DFT results

Crystal	Symmetry	System	Method	Remark	Result
GaN(10-10) surface with one OH on every surface Ga atom and one H on every surface N atom	-	etch step *Ga + *OH + HF(g) + H2O(g) → *Ga-F + H2O(g) + H2O(g) (HF turning OH into H2O, with H2O as the proton's relay), 0.99 nm² surface cell	transition-state theory on r2SCAN+rVV10	not checked against measurements; the products lie above the transition state	log10 of the rate constant in s⁻¹ for reaction from the adsorbed state at 25 °C 9.9; log10 of the rate constant in s⁻¹ for reaction from the adsorbed state at 250 °C 10.8; log10 of the rate constant in s⁻¹ for reaction from the adsorbed state at 600 °C 11.4
IrO₂	P4₂/mnm	rutile-type structure, in tension along [100], other stresses relaxed	r²SCAN	run without spin, though a magnetic state lies lower at the highest stress	min. Ir-O distance at max. stress (neighbors defined at zero strain) 2.01 Å; maximum Ir–O bond length at peak stress (bonds as defined in the unstrained crystal) 2.21 Å